| Crystal | Space group | System | Functional | Remark | Result | experiment |
|---|---|---|---|---|---|---|
| MgPd<sub>2</sub> | Immm, orthorhombic | - | r²SCAN | - | formation energy -0.52 eV per atom | - |
| Na<sub>2</sub>Sr<sub>2</sub>NCl<sub>3</sub> | R-3m, rhombohedral | - | HSE06, on r2SCAN's cells | - | HSE06 gap's slope with pressure 110.4 meV per GPa | - |
| EuNiIn<sub>2</sub> | Cmcm, orthorhombic | - | GGA-PBE | - | calculated band gap 0.00 eV | - |
| Sb<sub>2</sub>O<sub>3</sub> | Cmcm, orthorhombic | - | GGA-PBE | - | density 3.37 g/cm³; energy above competing phases 31 meV/atom; cohesive energy 4.20 eV/atom | Sb2O3 (phase not stated): density = 5.5 g/cm³ (specific gravity, commercial pigment or extender grade), cohesive energy = 4.14 eV per atom (heats of formation) |
| La<sub>2</sub>Lu<sub>2</sub>Ni<sub>3</sub>O<sub>9</sub> | C2/m, monoclinic | - | r²SCAN | - | magnetic moment 0.00 μB per atom | - |
| CaAu<sub>4</sub>In<sub>2</sub> | Fmmm, orthorhombic | - | r²SCAN | - | density 12.00 g/cm³; energy above competing phases 118 meV/atom; cohesive energy 3.32 eV/atom; states at Fermi level 0.33 per eV per atom | - |
| Ca3CdS4 | Pm-3m | - | r2SCAN+rVV10 | - | magnetic moment 0.00 μB per atom | - |
| TlMoCl<sub>4</sub> | P-1, triclinic | - | r2SCAN+rVV10 | - | largest atomic moment 1.64 μB; magnetisation 0.00 T; lead of parallel spins over the best other order -215.7 meV per magnetic atom | - |
| Li3CuMg2Se4 | I-42m | - | HSE | - | formation energy -1.18 eV per atom | - |
| ZnGaAl<sub>6</sub> | Fm-3m, cubic | - | r²SCAN | - | calculated band gap 0.00 eV | - |
| TlBAs<sub>2</sub> | I-42d, tetragonal | - | HSE | - | calculated band gap 0.62 eV | - |
| KAs<sub>4</sub>O<sub>6</sub>Br | P6/mmm, hexagonal | - | GGA-PBE | - | density 3.71 g/cm³; energy above competing phases -18 meV/atom; cohesive energy 4.05 eV/atom | - |
| KCaCo4As4 | P4/mmm | - | r²SCAN | - | density 5.71 g/cm³; cohesive energy 3.79 eV/atom; states at Fermi level 0.61 per eV per atom | - |
| Ta<sub>2</sub>VRu<sub>3</sub> | Cmmm, orthorhombic | - | GGA-PBE | - | largest atomic moment 0.94 μB; magnetisation 0.00 T; size of the spin polarisation at Fermi level 0.0 %; lead of parallel spins over the best other order -11 meV per magnetic atom | - |
| Ba<sub>2</sub>PrNbO<sub>6</sub> | P2<sub>1</sub>/c, monoclinic | - | r2SCANh | 4f levels left out | calculated band gap 4.39 eV | - |
| Ce<sub>2</sub>B<sub>7</sub>C | P4bm, tetragonal | - | GGA-PBE | - | magnetic moment 0.00 μB per atom | - |
| CuHgO2 | P21/c | - | r²SCAN | - | largest atomic moment 0.60 μB; magnetisation 0.00 T; lead of parallel spins over the best other order -27 meV per magnetic atom | - |
| C3N | R-3m | - | r²SCAN | - | calculated band gap 0.00 eV | - |
| KNaAl<sub>2</sub>S<sub>4</sub> | P2<sub>1</sub>, monoclinic | - | r2SCAN+rVV10 | - | lowest optical vibration at Γ 42 cm⁻¹; highest vibration at Γ, without the longitudinal shift 479 cm⁻¹ | - |
| Sr<sub>2</sub>CoMnO<sub>6</sub> | Fm-3m, cubic | - | r2SCAN+U | - | magnetic moment 0.71 μB per atom | - |
| Ra<sub>2</sub>OSe | P4/nmm, tetragonal | - | HSE | - | calculated least direct gap 2.92 eV | - |
| SrAs2O6 | P-31m | - | r2SCAN+rVV10 | - | density 4.99 g/cm³; energy above competing phases -97 meV/atom; cohesive energy 4.79 eV/atom | - |
| KNi3CoO8 | R-3m | no spin | r²SCAN | - | formation energy -1.22 eV per atom | - |
| ZnTcF<sub>6</sub> | R-3, rhombohedral | - | r²SCAN | - | volume 12.8 Å³ per atom | - |
| NaTiO<sub>2</sub> | Pmmn, orthorhombic | - | r²SCAN | - | formation energy -2.66 eV per atom | - |
| MnTiCl<sub>4</sub> | P2/m, monoclinic | - | r2SCAN+U+rVV10 fit to orders, Monte Carlo | - | Néel temperature by the fit to orders 28 K | - |
| Na3As-type Na<sub>3</sub>P | - | - | DD-r2SCANH | - | calculated band gap 1.60 eV | - |
| ZnB₂O₄ | I4̄ | - | r²SCAN | - | volume 8.3 Å³ per atom | - |
| L21 LaCu<sub>2</sub>In | - | non-spin-polarized | GGA-PBE | - | bulk modulus 72 GPa | - |
| NaTaS<sub>3</sub> | Cmcm, orthorhombic | - | rev-vdW-DF2 | - | density 5.15 g/cm³; states at Fermi level 0.051 per eV per atom | - |
| Ti<sub>2</sub>Ru<sub>4</sub>SiB | P4/mmm, tetragonal | - | r²SCAN | - | magnetic moment 0.00 μB per atom | - |
| Mn<sub>4</sub>FePt<sub>5</sub> | P4/mmm, tetragonal | - | r²SCAN | - | volume 14.6 Å³ per atom | - |